Computed values

Task: estimate the DFT-HSE06 result for Sr2Pt3Zn4In (C222).
Answer: D(E) averaged from about 0.4 eV below to about 0.4 eV above EF 0.316 states/eV per atom

Q: What does DFT-PBEsol give for FePd3 (I4/mmm)?
A: The D(E) averaged from about 0.4 eV below to about 0.4 eV above EF is 0.897 states/eV per atom, the spin polarization near the Fermi level is -36.36 % and the largest atomic spin magnetic moment is 3.294 μB.
When FePd3 (ordered, Pm-3m) is measured, the ordered moment is 3.1 μB (for Fe).

Task: estimate the DFT-PBEsol result for Zr substituting for La in Mg6La2Si3 (P31m) (1 in 12).
Answer: D(E) averaged from about 0.4 eV below to about 0.4 eV above EF 0.249 states/eV per atom

Q: What does DFT-r2SCAN give for Ba2CaPt7B2 (C2/m)?
A: The D(E) averaged from about 0.4 eV below to about 0.4 eV above EF is 0.224 states/eV per atom.

Task: estimate the r2SCAN+SOC result for a neutral vanadium antisite on the Mo site in V3Mo2 (R-3m) (35-atom simulation cell).
Answer: D(E) averaged from about 0.4 eV below to about 0.4 eV above EF 0.984 states/eV per atom

Task: estimate the DFT-PBEsol result for a neutral vacant Fe site (Va_Fe) in Sr3Fe2GaO9 (P-3m1) (45-atom simulation cell).
Answer: D(E) averaged from about 0.4 eV below to about 0.4 eV above EF 0.383 states/eV per atom, spin polarization near the Fermi level -20.86 %, cell spin magnetic moment 16.99 μB and largest atomic spin magnetic moment 2.180 μB

Task: estimate the DFT-PBEsol result for a Sb substitutional on P (Sb_P) (3-fold site) in Sr3Ag2Zn2P4 (P-3m1) (1 out of 12) (remark: doubtful).
Answer: D(E) averaged from about 0.4 eV below to about 0.4 eV above EF 0.134 states/eV per atom

Task: estimate the DFT-PBEsol result for Mg4Rh3Ni (R-3m).
Answer: D(E) averaged from about 0.4 eV below to about 0.4 eV above EF 0.644 states/eV per atom